At the r2SCAN+rVV10 level, the (001) surface of orthorhombic As$_2$O$_6$S (P2$_1$2$_1$2) (outermost layer 2 O, subsurface As$_2$S) shows a cleavage energy E$_{cl}$ of 23.5 meV/Å² and an isotropic surface stress f (tensile positive) of 0.0 N/m.